DFT results

crystal  symmetry  system  method  relative energy of the ZrBeSi-type phase in the random-phase approximation [meV/atom]  absolute RPA energy difference relative to the ZrBeSi-type structure [meV/atom]
AuScSi  F-43m  type: ZrBeSi  the RPA on a second structure type (on r2SCAN's orbitals)  0.0  0.0